- tetragonal vanadium iron nickel boride (VFeNiB) in I-4, no. 82: DFT-PBE net spin moment 0.4 μB/atom
- CoCu in P-6m2, +0.75% biaxial strain in the (10-10) plane: DFT (LDA) net spin moment 0.7 μB/atom
- tetragonal strontium ruthenium niobium oxide (Sr2RuNbO6) in I4/m, no. 87, uniaxial strain ∥ [110]: -1%: DFT-PBE net spin moment 0.1 μB/atom
- monoclinic CuO6Sb2V in P21/c, no. 14: DFT (r2SCAN) net spin moment 0.0 μB/atom